Calculated properties

With PBE, we obtain for the (001) surface of Pt (space group Fm-3m) (9.9 Å film) an average nearest-neighbor distance of 2.775 Å, a slab thickness d between the centres of the outermost atoms of 7.813 Å and a minimum atomic pair distance r_min of 2.770 Å. With PBEsol, we obtain for the (100) surface of WP2 (space group C2/m) (14.8 Å film) an average nearest-neighbor distance of 2.399 Å, a slab thickness d between the centres of the outermost atoms of 13.13 Å and a minimum atomic pair distance r_min of 2.204 Å. With PBE, we obtain for a (001) slab of cubic BaPtAs (space group P2_13, no. 198) (13.6 Å slab) an average nearest-neighbor distance of 2.725 Å, a slab thickness d between the centres of the outermost atoms of 12.73 Å and a minimum atomic pair distance r_min of 2.411 Å. With PBE, we obtain for a (11-20) slab of rhombohedral SnCdTe2 (space group R-3m, no. 166) (6.7 Å slab) an average nearest-neighbor distance of 2.926 Å, a slab thickness d between the centres of the outermost atoms of 4.489 Å and a minimum atomic pair distance r_min of 2.855 Å.